Calculated properties

## BaCdAsF [P4/nmm, No. 129]
r2SCAN+SOC results
undoped conductivity over relaxation time (a, 600 K): 5.6e-05 ×10¹⁸ per Ω m s
undoped conductivity over relaxation time (a, 900 K): 0.0054 ×10¹⁸ per Ω m s
undoped conductivity over relaxation time (c, 600 K): 3.9e-06 ×10¹⁸ per Ω m s
undoped conductivity over relaxation time (c, 900 K): 0.00031 ×10¹⁸ per Ω m s

## YB4 (yttrium tetraboride) [P4/mbm, No. 127]
r2SCAN+SOC results
remark: The undoped crystal's own electrons and holes change the coefficient by 10 μV/K or more up to 10²¹ per cm³ at 300 K, up to 10²¹ at 600 K and up to 10²¹ at 900 K, and the second set's often at heavier doping and lower temperature too. Those values hang on the overlap, and on giving electrons and holes the same relaxation time. r2SCAN can close a real gap. HSE06 gives these bands no gap
undoped conductivity over relaxation time (300 K): 230 ×10¹⁸ per Ω m s
undoped conductivity over relaxation time (600 K): 230 ×10¹⁸ per Ω m s
undoped conductivity over relaxation time (900 K): 240 ×10¹⁸ per Ω m s

## W2MoSe4S2 [P3m1]
r2SCAN+SOC results
remark: The undoped crystal's own electrons and holes change the coefficient by 10 μV/K or more up to 10¹⁸ per cm³ at 600 K and up to 10¹⁹ at 900 K, and the second set's often at heavier doping and lower temperature too. Those values, of which some even have their sign reversed, hang on the gap, and on giving electrons and holes the same relaxation time. r2SCAN usually makes a gap too narrow. HSE06 gives these bands a gap of 0.84 eV
undoped conductivity over relaxation time (a, 300 K): 2e-05 ×10¹⁸ per Ω m s
undoped conductivity over relaxation time (a, 600 K): 0.019 ×10¹⁸ per Ω m s
undoped conductivity over relaxation time (a, 900 K): 0.23 ×10¹⁸ per Ω m s

## CaRh2Ge2 [I4/mmm, No. 139]
r2SCAN+SOC results
remark: The undoped crystal's own electrons and holes change the coefficient by 10 μV/K or more up to 10²¹ per cm³ at 300 K, up to 10²¹ at 600 K and up to 10²¹ at 900 K, and the second set's often at heavier doping and lower temperature too. Those values hang on the overlap, and on giving electrons and holes the same relaxation time. HSE06 gives these bands no gap
undoped conductivity over relaxation time (300 K): 390 ×10¹⁸ per Ω m s
undoped conductivity over relaxation time (600 K): 390 ×10¹⁸ per Ω m s
undoped conductivity over relaxation time (900 K): 390 ×10¹⁸ per Ω m s